ordered In₀.₅Ga₀.₅ZrTe [#115] (partner: SrTiO3(001)) was studied in r²SCAN+rVV10, where its work of adhesion to the SrTiO₃(001) surface from r2SCAN with the rVV10 van der Waals correction equals 0.55 J m-2 and its wetting ratio with the (001) surface of SrTiO₃ calculated using r2SCAN with rVV10 nonlocal correlation equals 0.51.